Simulation summary

When H2PO4⁻-induced Si–O bond scission in Si(OSiH3)(CH3)2–OSiH3 (low-k OSG cluster model) in aqueous solution (with 3 extra explicit water molecules and 1 M etchant, via an associative route) is calculated with LC-ωPBE-D3(BJ)/SMD//B3LYP-D4 (remark: this method missed its lab check), the free energy of activation ΔG_act (25 °C, max. rise from reactants or any prior minimum) is 85.1 kJ/mol and the log₁₀(k_TST/s⁻¹) per bond (25 °C, [etchant] = 1 M) is -2.1.

We ran r²SCAN on the 12 non-hydroxyl O atoms (those within 4 Å of the defect) at interstitial H (charge +1; as a hydroxyl; nearest metals Ga at 2.4 Å, Zn at 2.6 Å, Zn at 2.6 Å, Ga at 2.8 Å and Zn at 3.1 Å) in amorphous oxide with a metal composition of In:Ga:Zn = 1:3:6 (remark: not checked against measurements; a learned potential made the glass; without the cell's charged background, about 0.2 eV higher per unit of positive charge) and found that its average initial-state O 1s core-level binding energy shift relative to the same atoms in the defect-free structure is 0.09 eV.

When an O atom (bonded to 3 In; 3.35 Å from the defect) at interstitial H (charge +1; as a hydroxyl; nearest metals Zn at 2.4 Å, In at 2.6 Å, In at 2.7 Å, In at 3.0 Å and In at 3.1 Å) in amorphous indium zinc oxide with an atomic In:Zn ratio of 5:1 is calculated with r²SCAN (remark: not checked against measurements; a learned potential made the glass; without the cell's charged background, about 0.2 eV higher per unit of positive charge; with the core hole its sign may differ), the initial-state contribution to the O 1s binding energy shift from the average over O atoms in the defect-free film is 0.14 eV and the O 1s binding energy shift in the initial-state approximation, relative to the same atom without the defect is 0.23 eV.

When Rh_Ti defect at a depth of 4.6 Å in Si/Ti-terminated C54-TiSi2(131) (shortest axis a, longest axis c) is calculated with r2SCAN+rVV10 on rescaled rev-vdW-DF2 geometries (remark: the same calculation in rev-vdW-DF2 missed its lab check on pure metals), the substitution energy of Rh for Ti relative to bulk Rh and bulk Ti is 0.41 eV.